Calculated properties

crystal  space group  functional  bulk modulus K [GPa]
tetragonal ordered AgFeRh4Al0.5Ga1.5  I4/mmm, No. 139  PET-OMat-S (machine-learned potential)  180
WMoSeTe3  Pmn21  rVV10  42
monoclinic RuCo2Ni2  C2/m, No. 12  SevenNet-l3i5 (machine-learned potential)  235
orthorhombic ordered RbCl0.2I0.8  Immm, No. 71  DFT (PBEsol)  12
hexagonal Zr3PtPd2Al3  P-62m, No. 189  DFT (PBEsol)  152
tetragonal MnFe5Ni4  P4/mmm, No. 123  MACE-MPA-0 (machine-learned potential)  150
Sr2NbO4  I4/mmm  DFT (PBEsol)  140
PdAuAl4  P4/mmm  DFT (PBEsol)  117
Ba2Au6Ge3  P-62m  DFT (PBEsol)  72
Ti3Ta3GeSi2  P-62m  hybrid DFT (HSE06)  192
Ru2CoNi2Al3  R3m  SevenNet-0 (machine-learned potential)  197
cubic Ti3TlC  Pm-3m, No. 221  MACE-MPA-0 (machine-learned potential)  129